crystal & system & method & remark & result \\
\hline
gas-phase reaction ZnCl2(NHMe2) → ZnCl2 + HNMe2 & - & r2SCAN-D4//PBE0-D3(BJ) & not checked against measurements & bond dissociation enthalpy (BDE) at 298 K 104.1 kJ mol⁻¹ \\
gas-phase reaction PH2(SH) → PH2 + SH & - & ωB97M(2)//PBE0-D3(BJ) & not checked against measurements & bond dissociation enthalpy (BDE) at 298 K 279.8 kJ mol⁻¹ \\
gas-phase reaction Zn(allyl)Me → ZnMe + allyl & - & r2SCAN-D4//PBE0-D3(BJ) & not checked against measurements & bond dissociation enthalpy (BDE) at 298 K 214.3 kJ mol⁻¹ \\
the gas-phase reaction Mo(PhEt)(CO)3 → Mo(CO)3 + PhEt & PhEt: ethylbenzene & ωB97M-V//PBE0-D3(BJ) in PySCF & not checked against measurements & bond dissociation enthalpy (BDE) at 298 K 275.9 kJ mol⁻¹ \\
the gas-phase reaction MoO2Cl2(NH2Me) → MoO2Cl2 + MeNH2 & - & CCSD(T)//PBE0-D3(BJ) & - & bond dissociation enthalpy (BDE) at 298 K 90.6 kJ mol⁻¹ \\
gas-phase reaction AlEt3(NMe3) → AlEt3 + NMe3 & - & r2SCAN-D4//PBE0-D3(BJ) & this method missed its lab check & bond dissociation enthalpy (BDE) at 298 K 112.9 kJ mol⁻¹ \\
gas-phase reaction Al(NH2)2(NMe2) → Al(NH2)(NMe2) + NH2 & - & CCSD(T)//PBE0-D3(BJ) & not checked against measurements & bond dissociation enthalpy (BDE) at 298 K 444.9 kJ mol⁻¹ \\
gas-phase reaction Ta(iPr)F4 → TaF4 + iPr & - & ωB97M(2)//PBE0-D3(BJ) & - & bond dissociation enthalpy (BDE) at 298 K 269.2 kJ mol⁻¹ \\
the gas-phase reaction TiCp2F2 → TiCp2F + F & - & PBE0-D3(BJ) & - & bond dissociation enthalpy (BDE) at 298 K 440.2 kJ mol⁻¹; ΔS of reaction at T = 298 K and p = 1 bar 154 J/(mol K) \\
gas-phase reaction SF4 → SF3 + F & - & PBE0-D3(BJ) & not checked against measurements & bond dissociation enthalpy (BDE) at 298 K 379.2 kJ mol⁻¹; ΔS of reaction at T = 298 K and p = 1 bar 161 J/(mol K) \\
gas-phase reaction GeCpMe3 → GeCpMe2 + Me & - & PBE0-D3(BJ) & - & bond dissociation enthalpy (BDE) at 298 K 322.9 kJ mol⁻¹; ΔS of reaction at T = 298 K and p = 1 bar 167 J/(mol K) \\
gas-phase reaction Fe(CO)4(OH2) → Fe(CO)3(OH2) + CO & - & PBE0-D3(BJ) & this method missed its lab check; a ground state's spin is unsure & bond dissociation enthalpy (BDE) at 298 K 98.7 kJ mol⁻¹; ΔS of reaction at T = 298 K and p = 1 bar 191 J/(mol K) \\
gas-phase reaction Ti(OSiMe3)4 → Ti(OSiMe3)3 + OSiMe3 & - & PBE0-D3(BJ) & not checked against measurements & bond dissociation enthalpy (BDE) at 298 K 479.8 kJ mol⁻¹; ΔS of reaction at T = 298 K and p = 1 bar 243 J/(mol K) \\
gas-phase reaction In(OAc) → In + OAc & - & PBE0-D3(BJ) & not checked against measurements; spin-orbit coupling is treated only roughly & bond dissociation enthalpy (BDE) at 298 K 404.4 kJ mol⁻¹; ΔS of reaction at T = 298 K and p = 1 bar 122 J/(mol K) \\
gas-phase reaction LaCp3(C2H4) → LaCp3 + C2H4 & - & r2SCAN-D4//PBE0-D3(BJ) & not checked against measurements & bond dissociation enthalpy (BDE) at 298 K 35.3 kJ mol⁻¹ \\
gas-phase reaction AlMe2(Me-amd) → AlMe2 + Me-amd & Me-amd: N,N'-dimethylacetamidinato & PBE0-D3(BJ) & not checked against measurements & bond dissociation enthalpy (BDE) at 298 K 480.0 kJ mol⁻¹; ΔS of reaction at T = 298 K and p = 1 bar 187 J/(mol K) \\